{"formula": "gas-phase conversion of Ir(acac) into IrH(acac)(NH2) by oxidative addition of NH3", "case": "acac: acetylacetonate", "xc": "ωB97M-V//ωB97X-D3(BJ)", "Eckart transmission coefficient for the highest-energy transition state at 100 °C": 1, "Eckart transmission coefficient for the highest-energy transition state at 200 °C": 1, "Eckart transmission coefficient for the highest-energy transition state at 300 °C": 1, "Eckart transmission coefficient for the highest-energy transition state at 400 °C": 1}